Calculated properties

Compound & Space group & Functional & Result \\
\hline
Rh2AcSi & Cmcm, orthorhombic & r2SCAN & total DOS at the Fermi energy calculated with SOC 0.42 per eV per atom \\
SnCu2Sc2 & P4/mbm, tetragonal & r2SCAN & enthalpy of formation -0.5 eV per atom \\
Mg7Pr4Ge6 & C2/m, monoclinic & r2SCAN & DOS at EF 0.42 per eV per atom \\
Au2AgSr3 & Cmmm, orthorhombic & r2SCAN & hyperbolic bandwidth 0.00 eV; average imaginary part of the interband relative permittivity (800–2500 nm) 4.8 \\